Within TPSS, HfTi₃N₄ in No. 65 (+1% (100) biaxial strain) is found to have a calculated band gap of 0.0 eV.

Within PBE0@PBE, Sn₃N₄ in No. 220 is found to have a calculated band gap of 1.3 eV. In experiments on Sn3N4 (γ, spinel, Fd-3m), the band gap is 1.55 eV.

CoNiSnSi in No. 99 was studied in LAK, where its calculated band gap equals 0.0 eV.

Within HSE06@PBE, Tl₃AsSe₃ in No. 160 (+2% (101̄0) biaxial strain) is found to have a calculated band gap of 1.5 eV. In the lab, unstrained Tl3AsSe3 (R3m) shows a band gap of 1.3 eV.

HfZrO₄ in No. 115 (at p = 3 GPa) was studied in HSE06@PBE, where its calculated band gap equals 6.3 eV.

MgSnO2 in P4/nmm was studied in LDA, where its calculated band gap equals 1.7 eV.

Within LDA, Fe₇Si₄ in No. 187 is found to have a calculated band gap of 0.0 eV.

Within GGA-PBEsol, In₄Al₂Sb₃As₃ in No. 25 is found to have a calculated band gap of 0.0 eV.